Simulation summary

pristine α-Al$_2$O$_3$(0001), top Al atom (originally bonded to 3 O) carrying 3 acnac (the surface has 3 H on its O atoms; acnac = 4-iminopent-2-en-2-olate), 1.37 nm² surface cell by r2SCAN+rVV10 (remark: a state may be metastable; crowded by its periodic images) => Bader partial charge on the aluminum atom 2.60 e, overall QTAIM (Bader) charge of the ligands -2.64 e, outward displacement of the Al atom 1.28 Å, shortest Al-surface bond distance, d$_{min}$ 1.93 Å, residual coordination number of the Al atom to the surface 3
(11-20) surface of α-AlF$_3$, top Al atom (originally bonded to 5 F) carrying 2 Cl (the surface has 2 F fewer), 1.39 nm² surface cell by r2SCAN+rVV10 (remark: a state may be metastable) => Bader partial charge on the aluminum atom 2.58 e, overall QTAIM (Bader) charge of the ligands -1.60 e, outward displacement of the Al atom -0.05 Å, shortest Al-surface bond distance, d$_{min}$ 1.76 Å, residual coordination number of the Al atom to the surface 3